DFT results

Within r2SCAN+U, strontium zinc vanadium oxide (SrZnV2O7) (space group P21/c, #14) is found to have a static dielectric constant of 11.2.
Within r2SCAN+U, Mg6MnO8 (space group Fm-3m) is found to have a free path beyond which half of the heat is carried at 300 K by the Boltzmann equation in r2SCAN+U of 43.7 nm and a share of the heat-carrying phonons' scattering that is by four-phonon collisions at 300 K by the Boltzmann equation in r2SCAN+U of 3.7 %.
Zr4Al2S (space group Amm2) was studied in r2SCAN+rVV10, from the optical spectrum, where its plasma energy of the free electrons equals 3.03 eV.
hafnium zirconium nitride (Hf3ZrN2) (space group C2/m, #12) was studied in r2SCAN, where its spread of the superconducting gap over the Fermi surface in r2SCAN equals 43 %, its coherence length without defects in r2SCAN equals 95 nm, its London penetration depth without defects in r2SCAN equals 73 nm, its product of λ and the phonons' mean square energy in r2SCAN equals 445 meV² and its logarithmic mean energy of the phonons that couple in r2SCAN equals 18.4 meV.